| Formula | Symmetry | Case | Functional | Remark | Result | lab value |
|---|---|---|---|---|---|---|
| titanium trisulfide | P2₁/m | Ir substituting for Ti, 1/8 substitution | rVV10 | - | substitution energy 4.61 eV | - |
| selenium dioxide | P2₁2₁2₁ | N substituting for O (1-fold site), 1/16 substitution | r²SCAN+D3(BJ) | - | total spin moment per cell 1 μ_B; maximum site-projected spin moment 0.663 μ_B | - |
| OII-hafnium oxide | - | Ag substituting for Hf, 25% Ag substitution | hybrid DFT (HSE06) | - | computed largest spacing between adjacent energy levels near the Fermi level 2.825 eV; computed gap between the highest occupied and lowest unoccupied levels 0.000 eV | undoped HfO2 (phase not stated): band gap 5.68 eV |
| SrScP | - | film, in (100) orientation,, approximately 10 Å thick, indexed in the ordered unit cell, with Zr on the outermost Sc sites | optB88-vdW | - | vacuum work function 3.46 eV | - |
| PtNi₄ | I4/m | (110) surface, t_film = 4.0 Å | HISS | - | magnetization M 0.82 μ_B/atom | - |
| Mg₂TaN₃ | C2/c | (110) surface, t_film = 14.9 Å | DFT (PBEsol) | - | E_vac − E_CBM 2.50 eV | - |
| Ca₂CdO₃ | P3̄m1 | - | mTASK | - | strong optical absorption onset E_onset at 10 μm⁻¹ 5.069 eV; reflectance at 589 nm 8.535 %; n at 589 nm 1.825; extinction coefficient at 589 nm 0.000; n at 193 nm 2.060; extinction coefficient at 193 nm 0.321 | - |
| MnCo₂Bi₃S₆ | C2/m | - | DFT (PBEsol) | - | compression modulus 89 GPa | - |
| BaLaFeBiO₆ | Cm | neutral vacancy on the O sublattice (site 2 of 4), 30-atom host supercell | hybrid DFT (HSE06) | - | total spin moment per cell 12 μ_B; maximum site-projected spin moment 4.030 μ_B | - |
| SrPdZnGa₂ | I4̄m2 | (100) surface, t_film = 6.6 Å | DFT (r2SCAN) | - | average DOS within approximately ±0.2 eV of the Fermi level 0.315 states/eV per atom | - |
| K₃RbCu₂Au₂Cl₄Br₈ | P4̄m2 | - | DFT (PBEsol) | doubtful: the gap is so narrow that the bands may be inverted | harmonic mean of the directional hole effective masses 0.206 m0 | - |
| Fe2HfSi2 | Pbcm | (010) surface, 3.5 Å film | DFT (PBEsol) | - | magnetization M 0.17 μ_B/atom | - |
| Sr₅Si₄ | C2/m | (010) surface, t_film = 7.2 Å | HISS | - | average DOS within approximately ±0.2 eV of the Fermi level 0.433 states/eV per atom | - |
| ZnPbF₆ | R3̄ | (112̄0) surface, t_film = 13.1 Å | r²SCAN+rVV10 | doubtful: it includes the strain energy of another functional's geometry | surface formation energy 0.76 J m⁻² | - |
| CaLa₂CoO₆ | R3̄ | neutral Ca antisite on the La site, 30-atom host supercell | DFT (r2SCAN) | - | average outward movement of the atoms coordinating the defect site -0.011 Å; largest host-atom relaxation distance 0.094 Å | - |
| copper indium sulfide | Pnma | (100) surface, t_film = 6.4 Å | hybrid DFT (HSE06) | - | average distance from each atom to its closest neighbor 2.245 Å; geometric slab thickness excluding atomic radii 5.730 Å; separation of the closest pair of atoms 2.146 Å | - |
| Cd3ZnS4 | Pm | neutral Cd vacancy (site 2 of 6), 32-atom cell | hybrid DFT (HSE06) | - | computed largest spacing between adjacent energy levels near the Fermi level 1.785 eV; computed gap between the highest occupied and lowest unoccupied levels 0.000 eV; maximum site-projected spin moment 0.364 μ_B | - |
| Pd₅AuAl₆ | P2/m | - | DFT (r2SCAN) | - | lattice parameter along the a axis 4.363 Å; b 6.082 Å; lattice parameter c 6.884 Å | - |
| Ta₅Co | Cmmm | (010) surface, t_film = 6.6 Å | PET-OMat-S (machine-learned potential) | - | surface formation energy 2.52 J m⁻² | - |
| Sc₂SbBi | P6₃/mmc | Y substituting for Sc, 1/16 substitution | hybrid DFT (HSE06) | doubtful | average DOS within approximately ±0.4 eV of the Fermi level 0.131 states/eV per atom | - |
| Ti₂Co₂Ni₂GaAl | P4̄m2 | neutral Co antisite on the Ti site (site 2 of 2), 32-atom host supercell | PBEsol+DMFT | - | maximum dynamically screened moment of a d shell in the paramagnetic state 1.349 μ_B; largest instantaneous d-shell moment m_inst 1.780 μ_B | - |
| BaPd₂Al₅ | Immm | (010) surface, t_film = 11.0 Å | PET-MAD-S 1.6 (machine-learned potential) | - | surface formation energy 1.23 J m⁻² | - |
| InGa7Se5S3 | P1 | Te substituting for S (site 3 of 3), 1 in 6 | HSE06+D3(BJ) | - | computed largest spacing between adjacent energy levels near the Fermi level 1.912 eV; computed gap between the highest occupied and lowest unoccupied levels 1.912 eV | - |
| Ti2NbSn | Ama2 | - | DFT (PBEsol) | without LO-TO splitting | highest phonon wavenumber at q = 0 (without LO–TO splitting) 290 cm^-1 | - |
| HfZrAs₂S₂ | Imm2 | (100) surface, t_film = 5.3 Å | optB88-vdW | - | vacuum work function 3.82 eV | - |
| Zr₄Ru₇Si₆ | Im3̄m | neutral vacancy on the Ru sublattice (12-fold site), 34-atom host supercell | r²SCAN+D3(BJ) | - | average DOS within approximately ±0.4 eV of the Fermi level 0.558 states/eV per atom | - |
| GeSbTe3 | P21/m | - | r²SCAN+rVV10 | - | mean interatomic distance between antimony and its 6 nearest neighbouring atoms 3.037 Å | - |
| HgZn₃SSe₃ | Cm | - | hybrid DFT (HSE06) | - | lattice parameter along the a axis 13.48 Å; b 4.049 Å; lattice parameter c 7.062 Å; density 5.824 g/cm³; average distance from each atom to its closest neighbor 2.439 Å; lattice angle β of the conventional cell 100.0 degrees | - |
| ordered ZnSe₀.₅Te₀.₅ | P3m1 | - | PET-OMAD-S+D3(BJ) (machine-learned potential) | - | atomic volume 24.3 A^3/atom | - |
| BaCaZnS3 | Cmcm | Cd substituting for Zn, 1 in 6 | DFT (r2SCAN) | - | lattice parameter along the a axis 4.103 Å; b 13.71 Å; lattice parameter c 10.62 Å; average distance from the dopant site to its 4 nearest neighbors 2.530 Å; lattice volume change on a per-atom basis 1.009 % | - |
| PtNi5GeSi5 | Pm | - | HSE12s | - | average DOS within approximately ±0.4 eV of the Fermi level 0.210 states/eV per atom | - |
| HfNbTi₂O₈ | Cmmm | (010) surface, t_film = 10.0 Å | HISS | - | ionization energy 6.08 eV | - |